First-principles data

- amorphous SiO2 with 4.1 OH per nm², RuO4 adsorbed on a full inhibitor layer of 1,2,4-triazole (bound by triazole + OH* → C2H2N3* + H2O; 3.4 per nm²), less one molecule per cell,, 1.45 nm² cell, gas at 10 Pa: transition-state theory on optB88-vdW//r2SCAN+rVV10 (remark: not checked against measurements; one patch of a glass that a learned potential made; the slab has a lower form; with estimated vibrations) log10(equilibrium coverage) of the molecularly adsorbed species at 250 °C, as a fraction of sites and with reactions neglected -6.7